Relaxed structures from a DFT study of interstitial H in amorphous In-Ti oxide (In:Ti = 5:1)

They can include metastable forms and reference structures, such as a clean host or a free molecule. Learned potentials proposed many of the starting structures, and made any amorphous part.

A periodic cell (HIn50O95Ti10, charge +1), relaxed in r2SCAN:
156
Lattice="12.7301 0 0 0 12.7301 0 0 0 12.7301" pbc="T T T"
O 0.797 9.114 0.028
In 0.891 2.425 0.197
O 4.275 3.675 0.273
In 2.76 8.62 0.443
O 4.946 9.011 0.547
Ti 7.227 12.268 0.54
O 12.434 6.12 0.681
O 8.658 11.064 0.662
O 5.613 11.583 0.839
O 0.055 0.693 0.923
O 10.288 3.93 0.992
In 6.679 7.937 0.985
O 8.38 6.531 1.095
In 12.12 8.079 1.089
In 4.679 5.491 1.375
O 2.794 6.526 1.356
In 3.75 1.959 1.498
O 10.387 0.342 1.71
O 5.79 1.704 1.661
In 8.446 4.485 1.747
O 0.87 3.755 1.789
In 10.427 10.893 1.864
O 6.375 4.468 2.096
In 11.759 4.743 2.098
In 4.033 10.96 2.086
O 3.18 0.093 2.219
O 10.682 8.884 2.272
O 7.801 9.03 2.341
O 2.641 9.501 2.368
O 7.626 12.64 2.425
Ti 12.216 0.373 2.716
O 8.552 2.482 2.692
O 5.739 7.069 2.708
O 12.41 11.317 2.84
In 9.093 7.53 2.93
O 0.632 7.882 3.097
Ti 9.221 0.866 3.205
O 10.785 6.23 3.211
O 2.933 2.653 3.386
In 7.391 10.75 3.445
In 2.466 6.644 3.477
In 6.635 1.969 3.602
O 4.164 5.244 3.553
O 5.334 10.412 3.571
O 0.732 1.196 3.735
O 8.278 5.534 3.738
In 1.103 9.925 3.709
O 9.455 11.204 3.789
In 0.918 3.331 3.929
Ti 6.346 5.497 3.877
O 11.478 3.65 3.96
O 10.885 0.88 4.111
In 2.773 0.624 4.168
In 5.332 8.468 4.385
O 1.178 5.366 4.521
In 11.902 7.466 4.529
O 6.271 3.814 4.708
O 8.191 1.048 4.83
O 4.96 1.365 4.776
In 4.211 3.533 4.794
O 3.287 8.049 4.783
O 2.238 11.371 4.782
In 9.98 4.978 4.922
O 9.721 7.995 5.029
O 7.24 9.408 5.104
O 12.331 9.463 5.237
O 6.124 6.665 5.29
In 10.262 10.062 5.347
In 11.232 2.118 5.778
O 0.411 2.999 6.119
O 11.436 6.125 6.056
O 2.88 0.852 6.276
O 6.535 11.834 6.303
O 3.071 3.845 6.44
O 9.972 3.615 6.455
In 0.567 5.225 6.551
Ti 2.118 11.568 6.646
In 8.37 0.189 6.684
In 4.93 0.37 6.692
O 8.442 5.856 6.838
O 5.133 9.172 6.824
Ti 6.812 9.992 6.758
O 9.034 10.938 6.808
In 3.14 8.024 6.851
Ti 9.478 7.559 7.043
O 1.857 9.817 7.13
O 0.665 12.445 7.154
O 10.318 0.907 7.255
O 4.237 6.244 7.331
O 1.177 7.171 7.307
O 10.672 8.934 7.284
In 6.431 6.366 7.368
In 1.938 2.291 7.483
O 7.848 8.386 7.571
In 12.715 9.034 7.677
O 3.7 11.669 7.712
O 5.701 4.278 7.91
Ti 3.758 4.617 8.048
In 9.488 4.649 8.243
O 6.018 1.15 8.34
O 1.456 4.617 8.369
O 10.238 6.653 8.512
O 6.491 10.525 8.715
In 9.97 11.112 8.718
O 3.653 2.796 8.848
Ti 6.269 2.887 8.944
O 8.089 3.096 8.949
In 4.353 10.089 8.881
O 8.426 12.699 8.915
O 3.322 8.224 8.992
O 11.985 10.643 8.954
In 0.094 12.623 9.122
In 9.771 1.617 9.227
O 0.872 1.835 9.189
O 10.797 3.488 9.445
In 1.657 6.817 9.475
O 6.557 6.768 9.525
O 0.09 8.274 9.702
In 7.297 8.799 9.732
O 3.598 5.297 9.858
O 9.179 9.689 9.931
In 6.6 12.361 9.903
In 0.166 3.664 9.95
O 10.989 0.108 10.056
In 11.15 6.979 10.379
O 4.557 11.734 10.511
O 0.11 5.715 10.58
In 4.626 7.012 10.565
O 5.236 9.067 10.619
O 5.684 3.002 10.673
O 1.049 11.685 10.726
In 3.585 3.31 10.919
O 9.604 5.582 10.851
In 12.541 9.948 11.097
O 9.444 1.677 11.488
O 2.634 7.211 11.487
In 2.774 12.329 11.521
O 1.696 3.876 11.592
O 6.936 11.028 11.551
H 8.497 1.41 11.693
O 11.962 2.536 11.679
In 10.08 3.715 11.689
In 7.764 6.084 11.676
O 7.763 8.241 11.788
O 10.98 8.391 11.906
O 7.092 0.879 11.967
In 9.316 9.702 11.973
Ti 5.208 10.383 11.995
In 11.136 0.459 12.206
O 2.829 1.515 12.264
O 7.921 4.047 12.355
O 5.691 6.344 12.358
O 11.124 11.054 12.398
In 1.47 5.744 12.489
O 3.347 10.699 12.598
In 6.33 2.821 12.701

A periodic cell (HIn50O95Ti10, charge +1), relaxed in HSE06:
156
Lattice="12.7301 0 0 0 12.7301 0 0 0 12.7301" pbc="T T T"
O 0.809 9.109 0.029
In 6.338 2.84 0.069
In 0.872 2.44 0.184
O 4.275 3.683 0.295
In 2.773 8.642 0.456
O 4.954 9.05 0.55
Ti 7.254 12.225 0.526
O 8.661 10.995 0.624
O 12.479 6.123 0.665
O 5.596 11.615 0.82
O 12.729 0.728 0.9
O 10.297 3.95 0.995
In 6.669 7.964 0.997
O 8.383 6.546 1.124
In 12.136 8.068 1.071
In 4.69 5.51 1.365
O 2.81 6.535 1.355
In 3.717 1.968 1.539
O 10.354 0.326 1.694
O 5.728 1.811 1.79
O 0.86 3.738 1.786
In 8.471 4.486 1.772
In 10.411 10.89 1.847
O 6.404 4.534 2.08
In 11.776 4.763 2.074
In 4.06 10.982 2.103
O 10.675 8.88 2.196
O 3.201 0.099 2.278
O 7.795 9.013 2.365
O 2.635 9.555 2.352
O 7.632 12.601 2.399
Ti 12.179 0.387 2.689
O 8.531 2.468 2.696
O 5.734 7.081 2.706
O 12.391 11.345 2.798
In 9.109 7.542 2.931
O 0.65 7.878 3.096
Ti 9.194 0.864 3.163
O 10.811 6.258 3.186
O 2.909 2.644 3.426
In 7.407 10.738 3.445
O 4.185 5.235 3.531
In 2.479 6.633 3.472
O 5.356 10.392 3.565
O 0.706 1.189 3.691
In 6.62 1.96 3.672
O 8.296 5.536 3.737
In 1.077 9.95 3.662
O 9.469 11.167 3.776
In 0.9 3.322 3.916
O 11.484 3.683 3.929
Ti 6.351 5.499 3.852
O 10.855 0.922 4.069
In 2.725 0.625 4.203
In 5.343 8.46 4.386
O 1.252 5.328 4.533
In 11.913 7.486 4.524
O 6.258 3.83 4.687
O 8.167 0.993 4.799
O 4.945 1.38 4.85
In 4.203 3.547 4.787
O 3.312 8.011 4.778
O 2.196 11.366 4.783
In 10.022 5.014 4.882
O 9.728 7.983 5.033
O 7.258 9.435 5.115
O 12.318 9.476 5.165
O 6.135 6.654 5.271
In 10.281 10.051 5.341
In 11.204 2.15 5.744
O 11.493 6.111 6.015
O 0.4 2.975 6.081
O 2.835 0.812 6.311
O 9.956 3.66 6.4
O 6.546 11.825 6.377
O 3.131 3.787 6.472
In 0.591 5.213 6.536
Ti 2.099 11.525 6.638
In 8.4 0.162 6.651
In 4.91 0.349 6.708
In 3.139 7.988 6.837
O 5.144 9.127 6.778
Ti 6.779 9.959 6.753
O 9.157 10.974 6.813
O 8.411 5.896 6.879
Ti 9.461 7.575 7.058
O 1.845 9.768 7.106
O 10.275 0.991 7.23
O 0.639 12.33 7.17
O 4.21 6.198 7.308
In 6.387 6.336 7.348
O 10.726 8.874 7.264
O 1.2 7.13 7.351
In 1.921 2.308 7.481
O 7.894 8.453 7.566
In -0.001 9.019 7.723
O 3.697 11.607 7.674
O 5.687 4.266 7.985
Ti 3.757 4.589 8.074
In 9.472 4.636 8.2
O 1.438 4.514 8.32
O 5.955 1.144 8.384
O 10.216 6.635 8.519
O 6.439 10.464 8.702
In 9.974 11.128 8.75
O 3.644 2.812 8.909
O 8.06 3.092 8.939
In 4.316 10.071 8.902
O 8.409 12.703 8.89
Ti 6.251 2.868 8.999
O 3.342 8.219 8.974
O 11.97 10.615 9.001
In 0.093 12.601 9.121
In 9.745 1.631 9.213
O 0.843 1.811 9.156
O 10.772 3.503 9.425
O 6.492 6.831 9.446
In 1.694 6.833 9.49
O 0.127 8.268 9.721
In 7.281 8.786 9.739
In 6.564 12.29 9.782
In 0.161 3.648 9.926
O 3.562 5.331 9.855
O 9.12 9.736 9.939
O 10.976 0.12 10.014
In 11.183 6.947 10.354
O 0.151 5.704 10.536
O 4.515 11.73 10.479
In 4.643 7.024 10.569
O 5.699 2.954 10.73
O 5.222 9.088 10.652
O 1.052 11.693 10.726
O 9.643 5.602 10.931
In 3.605 3.329 10.959
In 12.559 9.946 11.107
O 9.469 1.686 11.47
O 2.661 7.234 11.501
O 6.884 11.132 11.515
In 2.765 12.35 11.521
O 11.971 2.563 11.646
O 1.709 3.881 11.598
In 10.083 3.712 11.695
H 8.536 1.436 11.773
In 7.825 6.094 11.778
O 7.767 8.241 11.79
O 11.012 8.376 11.866
In 9.36 9.659 11.957
Ti 5.179 10.426 11.996
In 11.129 0.453 12.172
O 7.218 0.97 12.214
O 2.809 1.511 12.309
O 7.927 4.053 12.39
O 5.715 6.361 12.354
O 11.131 11.059 12.368
In 1.504 5.755 12.467
O 3.345 10.719 12.582

A periodic cell (In50O95Ti10), relaxed in r2SCAN:
155
Lattice="12.7301 0 0 0 12.7301 0 0 0 12.7301" pbc="T T T"
O 0.756 9.189 0.018
In 0.978 2.405 0.158
O 4.142 3.736 0.296
In 2.691 8.581 0.427
O 4.906 8.898 0.53
O 12.475 6.207 0.627
O 8.55 11.216 0.753
O 5.693 11.395 0.834
Ti 7.128 12.41 0.828
O 12.712 0.782 0.943
O 10.24 4.014 1.005
In 6.691 7.932 1.065
In 12.065 8.14 1.064
O 6.177 1.608 1.237
O 8.36 6.533 1.193
In 4.076 1.942 1.33
O 2.858 6.534 1.377
In 4.761 5.375 1.471
O 0.939 3.894 1.635
O 10.346 0.39 1.837
In 8.377 4.488 1.771
In 10.352 10.939 1.91
In 11.776 4.816 2.011
O 3.396 0.116 2.064
In 4.048 10.883 2.053
O 10.676 8.935 2.321
O 2.59 9.501 2.347
O 6.356 4.232 2.352
O 7.817 9.096 2.376
Ti 12.175 0.417 2.733
O 7.519 12.718 2.705
O 8.66 2.514 2.801
O 5.84 6.994 2.792
O 12.392 11.365 2.836
In 9.077 7.55 2.985
O 0.621 7.896 3.14
O 2.998 2.681 3.225
O 10.801 6.275 3.195
In 6.678 2.173 3.437
Ti 9.221 0.883 3.462
In 2.471 6.661 3.467
O 4.18 5.269 3.617
O 5.288 10.33 3.591
In 7.331 10.762 3.599
O 0.768 1.25 3.665
In 1.061 9.951 3.705
In 0.966 3.363 3.822
O 11.582 3.661 3.799
O 8.301 5.515 3.827
O 9.415 11.262 3.861
In 2.798 0.654 3.957
Ti 6.39 5.469 4.07
O 10.941 0.891 4.257
In 5.317 8.402 4.436
O 5.033 1.384 4.471
O 1.267 5.33 4.522
In 11.88 7.503 4.568
O 2.214 11.444 4.694
In 4.174 3.508 4.782
In 10.117 4.887 4.812
O 3.263 8.05 4.797
O 6.245 3.832 4.912
O 8.256 1.181 5
O 9.722 8.002 5.075
O 7.243 9.267 5.126
O 12.275 9.523 5.245
O 6.081 6.648 5.435
In 10.2 10.094 5.406
In 11.287 2.036 5.991
O 11.49 6.048 6.006
O 6.548 11.721 6.049
O 3.004 0.902 6.053
O 0.426 3.02 6.153
In 5.009 0.33 6.365
O 10.004 3.602 6.404
O 3.062 3.813 6.461
In 0.65 5.234 6.542
Ti 2.166 11.651 6.577
Ti 6.793 9.948 6.745
In 8.214 0.284 6.839
O 5.094 9.148 6.821
O 8.926 11.002 6.832
O 8.392 5.885 6.948
In 3.058 8.029 6.85
O 1.78 9.942 7.031
Ti 9.417 7.567 7.078
O 1.059 7.269 7.249
O 0.866 12.723 7.237
O 10.6 9.007 7.314
O 10.293 0.88 7.437
In 1.981 2.145 7.423
O 4.159 6.277 7.477
In 6.374 6.325 7.5
O 7.819 8.401 7.644
O 3.773 11.704 7.559
O 6.284 1.247 7.748
In 12.66 9.134 7.654
O 5.681 4.285 7.893
Ti 3.649 4.621 8.132
In 9.551 4.654 8.193
O 1.619 4.867 8.427
O 10.286 6.687 8.483
O 6.433 10.519 8.65
Ti 6.308 2.829 8.724
In 9.92 11.135 8.697
O 3.622 2.734 8.823
In 4.292 10.094 8.818
O 8.099 3.131 8.905
O 3.093 8.363 8.937
O 11.954 10.809 8.864
O 8.372 12.701 9.016
O 0.816 1.961 9.139
In 0.021 0.029 9.16
In 9.696 1.651 9.414
O 10.813 3.524 9.429
In 1.54 6.958 9.506
O 6.593 6.75 9.646
O 12.718 8.419 9.71
In 7.256 8.834 9.807
O 9.185 9.702 9.947
In 0.186 3.749 9.961
O 3.891 5.113 9.975
In 6.623 12.176 9.995
O 10.959 0.18 10.212
In 11.101 7.085 10.396
O 5.765 2.613 10.501
O 0.046 5.779 10.544
O 5.089 8.932 10.545
O 4.551 11.64 10.467
In 4.636 6.888 10.719
O 1.028 11.731 10.699
In 3.713 3.205 10.948
O 9.615 5.661 10.863
In 12.441 10.075 11.138
O 6.917 10.579 11.377
O 1.744 3.849 11.501
O 2.593 7.122 11.475
In 2.789 12.264 11.508
O 9.272 1.902 11.582
O 11.981 2.632 11.72
In 10.155 3.827 11.695
In 7.755 6.133 11.656
O 7.043 0.379 11.825
O 7.785 8.219 11.86
O 10.905 8.509 11.934
In 9.188 9.845 12.005
Ti 5.204 10.21 11.953
In 7.101 2.386 12.108
O 2.897 1.463 12.207
In 10.947 0.628 12.322
O 7.878 4.191 12.395
O 5.718 6.322 12.49
O 11.006 11.158 12.456
In 1.56 5.6 12.616
O 3.35 10.638 12.587

A periodic cell (In50O95Ti10), relaxed in HSE06:
155
Lattice="12.7301 0 0 0 12.7301 0 0 0 12.7301" pbc="T T T"
In 0.964 2.414 0.148
O 4.148 3.715 0.308
In 2.684 8.586 0.439
O 4.906 8.891 0.539
O 12.515 6.222 0.627
O 8.536 11.172 0.756
O 5.676 11.399 0.828
Ti 7.122 12.378 0.833
O 12.664 0.816 0.927
O 10.238 4.036 1.008
In 12.048 8.142 1.005
In 6.681 7.921 1.08
O 6.17 1.588 1.233
O 8.35 6.513 1.198
In 4.077 1.921 1.335
O 2.869 6.534 1.383
In 4.769 5.353 1.481
O 0.93 3.892 1.62
O 10.327 0.375 1.837
In 8.375 4.466 1.775
In 10.35 10.942 1.901
In 11.783 4.837 1.986
O 3.419 0.112 2.103
In 4.054 10.882 2.071
O 10.666 8.933 2.243
O 2.564 9.541 2.333
O 6.369 4.223 2.358
O 7.817 9.047 2.397
Ti 12.149 0.434 2.716
O 7.521 12.68 2.69
O 8.639 2.477 2.794
O 5.859 6.978 2.806
O 12.382 11.396 2.809
In 9.096 7.532 2.976
O 3.001 2.674 3.234
O 10.825 6.304 3.181
O 0.653 7.901 3.193
Ti 9.205 0.865 3.454
In 6.671 2.169 3.457
In 2.487 6.662 3.477
O 0.755 1.26 3.62
O 4.202 5.261 3.606
O 5.315 10.293 3.569
In 7.353 10.725 3.572
In 1.033 9.976 3.689
In 0.966 3.364 3.793
O 11.602 3.7 3.766
O 8.32 5.501 3.821
O 9.421 11.236 3.851
In 2.772 0.661 3.968
Ti 6.404 5.463 4.067
O 10.927 0.928 4.234
In 5.355 8.385 4.447
O 5.035 1.396 4.493
O 1.352 5.286 4.532
In 11.88 7.531 4.578
O 2.183 11.457 4.692
In 4.17 3.518 4.781
In 10.158 4.911 4.782
O 3.319 8.016 4.805
O 6.24 3.839 4.901
O 8.242 1.138 4.98
O 9.714 7.993 5.083
O 7.246 9.309 5.152
O 12.234 9.55 5.198
O 6.103 6.628 5.437
In 10.181 10.088 5.419
In 11.276 2.054 5.981
O 11.543 6.037 5.968
O 2.991 0.891 6.059
O 0.42 3.015 6.142
O 6.529 11.728 6.145
In 4.995 0.346 6.383
O 10.008 3.632 6.362
O 3.104 3.783 6.485
In 0.683 5.238 6.523
Ti 2.155 11.642 6.574
In 8.206 0.294 6.843
In 3.056 8.026 6.843
O 5.108 9.144 6.83
Ti 6.767 9.955 6.77
O 8.978 11.042 6.846
O 8.372 5.915 6.979
O 1.735 9.945 6.983
Ti 9.388 7.587 7.094
O 1.066 7.273 7.243
O 10.619 8.976 7.305
O 0.876 12.701 7.261
O 10.256 0.941 7.425
In 1.97 2.149 7.416
O 4.143 6.269 7.494
In 6.347 6.299 7.511
O 3.753 11.681 7.546
O 6.278 1.306 7.713
O 7.838 8.444 7.654
In 12.659 9.132 7.669
O 5.671 4.279 7.931
In 9.552 4.65 8.15
Ti 3.635 4.614 8.153
O 1.639 4.882 8.405
O 10.255 6.68 8.487
Ti 6.326 2.835 8.732
O 6.418 10.498 8.683
In 9.913 11.165 8.722
In 4.287 10.102 8.832
O 3.575 2.751 8.855
O 8.104 3.148 8.894
O 3.053 8.421 8.901
O 11.937 10.805 8.892
O 8.351 12.726 9.02
O 0.772 1.977 9.101
In 0.031 0.027 9.167
In 9.697 1.675 9.403
O 10.799 3.552 9.42
In 1.562 6.976 9.499
O 6.58 6.771 9.638
O 0 8.416 9.704
In 7.239 8.824 9.826
In 0.182 3.752 9.96
O 3.902 5.113 9.99
O 9.127 9.766 9.962
In 6.65 12.135 10.036
O 10.959 0.202 10.185
In 11.123 7.063 10.367
O 5.771 2.588 10.499
O 0.072 5.782 10.508
O 4.55 11.638 10.475
O 5.051 8.916 10.564
O 1.033 11.741 10.703
In 4.667 6.862 10.756
O 9.656 5.68 10.944
In 3.719 3.208 10.96
In 12.445 10.078 11.121
O 6.877 10.552 11.406
O 1.748 3.854 11.507
O 2.611 7.124 11.477
In 2.795 12.258 11.511
O 9.289 1.903 11.573
O 11.985 2.656 11.701
In 10.154 3.82 11.701
In 7.802 6.133 11.722
O 7.089 0.36 11.846
O 7.788 8.212 11.873
O 10.913 8.511 11.881
In 9.196 9.827 12.008
Ti 5.177 10.189 11.96
In 7.096 2.367 12.112
O 2.877 1.45 12.224
In 10.939 0.621 12.298
O 7.876 4.166 12.398
O 10.997 11.161 12.434
O 5.738 6.306 12.514
In 1.587 5.605 12.611
O 3.347 10.633 12.585
O 0.755 9.18 12.724

A periodic cell (HIn50O95Ti10, charge +1), relaxed in r2SCAN:
156
Lattice="12.7301 0 0 0 12.7301 0 0 0 12.7301" pbc="T T T"
In 0.947 2.361 0.102
In 1.839 5.384 0.141
O 3.894 3.925 0.349
In 2.752 8.581 0.443
O 4.953 8.876 0.486
O 12.69 6.179 0.626
O 8.522 11.222 0.698
O 5.704 11.379 0.8
Ti 7.102 12.429 0.785
O 12.707 0.749 0.915
O 10.268 4.066 1.009
In 12.285 8.111 1.012
In 6.76 7.976 1.085
O 6.116 1.653 1.197
In 4.029 2.042 1.315
O 8.421 6.556 1.256
H 9.886 8.519 1.304
In 4.842 5.433 1.54
O 2.966 6.599 1.497
O 0.963 3.843 1.594
O 10.333 0.438 1.809
In 8.389 4.482 1.78
In 10.322 11.007 1.846
O 10.547 8.861 1.933
O 3.405 0.169 2.029
In 11.805 4.897 2
In 4.042 10.933 2.035
O 2.564 9.565 2.319
O 6.361 4.206 2.374
O 7.932 9.068 2.418
O 7.511 0.006 2.66
Ti 12.166 0.408 2.702
O 8.652 2.526 2.816
O 5.921 6.995 2.808
O 12.325 11.33 2.765
O 0.554 7.947 3.092
O 2.995 2.707 3.241
In 8.959 7.41 3.214
O 10.837 6.322 3.267
In 6.658 2.146 3.414
Ti 9.223 0.898 3.454
In 2.476 6.666 3.528
O 5.316 10.312 3.52
O 0.775 1.213 3.624
In 7.344 10.766 3.572
O 11.59 3.631 3.693
O 4.234 5.279 3.704
In 1.039 9.979 3.693
In 0.948 3.328 3.788
O 9.431 11.232 3.801
In 2.817 0.66 3.937
O 8.306 5.427 3.868
Ti 6.365 5.416 4.14
O 10.944 0.879 4.244
O 1.181 5.332 4.422
In 5.337 8.403 4.422
O 5.021 1.369 4.472
In 12.015 7.436 4.743
O 3.289 8.098 4.749
O 2.202 11.469 4.677
In 4.166 3.481 4.824
In 10.16 4.779 4.782
O 8.242 1.132 4.985
O 6.244 3.782 4.955
O 9.735 7.993 5.119
O 7.241 9.276 5.112
O 12.219 9.566 5.169
O 6.121 6.658 5.44
In 10.182 10.09 5.401
O 2.991 0.938 6.041
In 11.317 1.937 6.035
O 6.52 11.723 6.05
O 0.414 3.011 6.114
O 11.418 5.907 6.065
In 4.981 0.324 6.381
O 9.96 3.467 6.358
O 2.99 3.892 6.444
In 0.659 5.221 6.492
O 0.907 7.392 6.581
Ti 2.13 11.683 6.56
Ti 6.746 9.946 6.736
In 8.187 0.265 6.832
In 2.971 8.024 6.789
O 5.048 9.164 6.79
O 8.911 10.988 6.813
O 8.382 5.867 6.914
O 1.74 9.987 7.006
Ti 9.391 7.562 7.097
O 0.82 0.037 7.212
O 10.605 8.988 7.317
In 1.969 2.167 7.406
O 4.188 6.345 7.44
O 10.304 0.787 7.457
In 6.393 6.352 7.519
O 7.761 8.373 7.637
In 12.669 9.11 7.628
O 3.728 11.71 7.554
O 6.216 1.225 7.812
O 5.655 4.315 7.879
In 9.547 4.61 8.097
Ti 3.631 4.717 8.097
O 1.666 5.134 8.361
O 10.205 6.668 8.5
O 6.388 10.503 8.621
Ti 6.259 2.855 8.723
In 9.939 11.162 8.658
O 3.568 2.797 8.784
In 4.228 10.055 8.78
O 8.053 3.117 8.877
O 2.922 8.361 8.866
O 11.973 10.787 8.895
O 8.341 12.69 8.993
In -0.001 0.054 9.145
O 0.745 2.02 9.084
In 9.644 1.641 9.408
O 10.735 3.51 9.419
O 0.038 8.362 9.639
O 6.622 6.745 9.689
In 1.592 6.904 9.739
In 7.239 8.843 9.797
O 9.181 9.699 9.873
In 6.561 12.19 9.929
In 0.09 3.749 9.976
O 3.859 5.162 9.958
O 10.925 0.171 10.185
In 11.089 7.1 10.354
O 4.516 11.618 10.428
O 5.713 2.704 10.514
O 12.684 5.748 10.455
O 5.021 8.905 10.496
O 1.015 11.8 10.706
In 4.709 6.845 10.797
In 3.652 3.233 10.898
O 9.654 5.69 10.945
In 12.46 10.084 11.068
O 6.896 10.575 11.304
O 1.685 3.837 11.447
In 2.799 12.274 11.506
O 9.236 1.898 11.576
O 2.673 7.026 11.606
O 11.933 2.593 11.701
In 10.124 3.826 11.708
In 7.806 6.159 11.688
O 6.976 0.388 11.778
O 7.834 8.256 11.882
O 10.974 8.54 11.889
In 9.217 9.914 11.904
Ti 5.2 10.199 11.912
In 7.092 2.396 12.073
O 2.919 1.496 12.183
In 10.928 0.634 12.292
O 7.878 4.194 12.415
O 10.995 11.177 12.429
O 5.795 6.317 12.539
O 0.85 9.229 12.643
O 3.381 10.65 12.583

A periodic cell (HIn50O95Ti10, charge +1), relaxed in HSE06:
156
Lattice="12.7301 0 0 0 12.7301 0 0 0 12.7301" pbc="T T T"
In 1.672 5.507 0.035
In 0.989 2.401 0.119
O 4.056 3.787 0.312
In 2.684 8.597 0.453
O 4.951 8.865 0.51
O 12.549 6.231 0.601
O 8.519 11.17 0.752
O 5.672 11.407 0.764
Ti 7.1 12.402 0.799
O 12.698 0.831 0.929
O 10.227 4.012 1.005
In 12.083 8.143 0.981
In 6.744 7.92 1.092
O 6.171 1.589 1.167
In 4.09 1.95 1.289
O 8.354 6.438 1.27
O 2.922 6.554 1.443
In 4.806 5.359 1.519
O 0.945 3.93 1.553
O 10.339 0.506 1.812
In 8.341 4.376 1.765
In 10.415 11.131 1.803
H 9.534 8.952 1.918
In 11.746 4.896 1.955
O 10.543 9.058 2.007
In 4.063 10.9 2.041
O 3.443 0.134 2.074
O 2.558 9.571 2.329
O 6.335 4.158 2.392
O 8.077 8.957 2.366
Ti 12.167 0.506 2.715
O 7.504 12.689 2.667
O 8.616 2.465 2.831
O 5.977 6.981 2.837
O 12.381 11.457 2.767
O 0.553 7.95 3.091
O 3.009 2.701 3.205
O 10.817 6.337 3.23
In 8.898 7.246 3.248
O 5.414 10.2 3.406
Ti 9.21 0.857 3.478
In 6.652 2.109 3.469
In 2.462 6.71 3.478
In 7.422 10.687 3.468
O 0.78 1.286 3.629
In 0.978 3.385 3.724
O 11.627 3.671 3.656
O 4.249 5.287 3.663
In 0.998 10.011 3.659
O 9.45 11.267 3.78
In 2.801 0.674 3.945
O 8.305 5.317 3.893
Ti 6.34 5.381 4.131
O 10.933 0.933 4.249
O 1.288 5.318 4.434
O 4.998 1.359 4.482
In 5.377 8.377 4.456
In 11.981 7.475 4.702
O 3.338 8.056 4.742
O 2.175 11.484 4.668
In 4.135 3.497 4.793
In 10.204 4.761 4.768
O 8.219 1.104 4.983
O 6.2 3.773 4.962
O 9.69 7.957 5.128
O 7.276 9.332 5.1
O 12.162 9.576 5.093
O 6.158 6.62 5.439
In 10.139 10.068 5.37
O 11.464 5.918 5.993
O 2.972 0.938 6.053
In 11.338 1.947 6.059
O 0.413 3.04 6.136
O 6.486 11.727 6.162
In 4.956 0.342 6.403
O 10.004 3.495 6.359
O 3.043 3.876 6.462
In 0.682 5.25 6.463
Ti 2.107 11.684 6.548
O 0.912 7.414 6.584
O 5.088 9.165 6.749
Ti 6.755 9.96 6.736
In 8.175 0.268 6.84
In 2.967 8.018 6.761
O 8.932 11.003 6.807
O 8.385 5.884 6.968
O 1.675 10.009 6.954
Ti 9.384 7.566 7.104
O 0.809 0.03 7.214
O 10.61 8.981 7.292
O 10.273 0.824 7.445
In 1.961 2.191 7.405
In 6.389 6.34 7.53
O 4.195 6.352 7.45
O 3.701 11.686 7.538
O 7.79 8.391 7.635
In 12.657 9.105 7.636
O 6.242 1.315 7.713
O 5.661 4.325 7.931
In 9.574 4.614 8.092
Ti 3.638 4.723 8.109
O 1.699 5.194 8.322
O 10.245 6.663 8.49
Ti 6.312 2.861 8.705
O 6.385 10.45 8.65
In 9.921 11.141 8.658
O 3.509 2.843 8.817
O 2.905 8.425 8.802
In 4.243 10.061 8.777
O 8.09 3.129 8.867
O 11.941 10.776 8.919
O 8.331 12.692 8.992
In 0.022 0.035 9.142
O 0.729 2.023 9.068
In 9.665 1.647 9.387
O 10.753 3.53 9.426
O 0.05 8.35 9.631
O 6.621 6.758 9.696
In 1.626 6.935 9.682
In 7.241 8.813 9.824
O 9.121 9.762 9.924
In 0.108 3.733 10.001
O 3.868 5.178 9.972
In 6.621 12.097 9.99
O 10.97 0.223 10.17
In 11.133 7.059 10.344
O 4.536 11.603 10.436
O 5.735 2.626 10.47
O 0.032 5.742 10.483
O 4.976 8.884 10.513
O 1.043 11.763 10.676
In 4.724 6.831 10.828
In 3.695 3.246 10.918
O 9.687 5.701 10.995
In 12.458 10.084 11.066
O 6.866 10.5 11.352
O 9.267 1.901 11.544
O 1.73 3.857 11.478
In 2.813 12.251 11.489
O 2.646 7.08 11.576
O 11.967 2.643 11.718
In 10.123 3.819 11.699
In 7.836 6.132 11.748
O 7.08 0.333 11.789
O 10.959 8.556 11.824
O 7.836 8.215 11.916
Ti 5.168 10.152 11.924
In 7.1 2.345 12.034
In 9.219 9.868 11.963
O 2.902 1.457 12.186
In 10.963 0.678 12.261
O 7.859 4.146 12.383
O 10.997 11.222 12.402
O 5.781 6.289 12.561
O 3.356 10.618 12.574
O 0.764 9.21 12.693
